DFT results

| crystal | symmetry | system | theory | remark | result |
|---|---|---|---|---|---|
| rhombohedral Sb$_{3}$Se$_{4}$ | R$\bar{3}$m | - | TASK | - | density of states within about 0.2 eV of the Fermi level 0.382 states/eV per atom |
| monoclinic C$_{6}$N$_{4}$ | P2$_{1}$/c | +1.6% biaxial strain in the (010) plane | MVS | - | computed band gap 2.4 eV |
| hexagonal Bi$_{2}$NiMn$_{6}$ | P$\bar{6}$2m | -1% biaxial strain in the (10-10) plane | DFT-HSE06 | - | density of states within about 0.2 eV of the Fermi level 0.176 states/eV per atom; largest spin moment on one atom 4.486 μB; energy relative to the unstrained cell 0.977 meV/atom; mean in-plane stress, positive in tension -0.751 GPa |
| monoclinic Ta$_{2}$TiScO$_{8}$ | P2 | - | DFT-r2SCAN | - | computed band gap 0.0 eV |
| beta-As2Te3 | R-3m | +1.6% uniaxial strain along [0001] | DFT (LDA) | - | energy relative to the unstrained cell 0.901 meV/atom; uniaxial stress, positive in tension 0.642 GPa |
| tetragonal AlIn$_{2}$As$_{3}$ | I4/mmm | on the lattice of In2GaAs3 | TM | - | density of states within about 0.2 eV of the Fermi level 0.502 states/eV per atom |
| CuAgAl2S3Te | P1 | P1 order with 50% unlike pairs | DFT-HSE06 | - | energy of formation -0.7 eV/atom |
| orthorhombic Al$_{2}$AuAgS$_{4}$ | P222$_{1}$ | - | DFT-HSE06 | doubtful | hole mass (harmonic mean over directions) 0.960 m_e |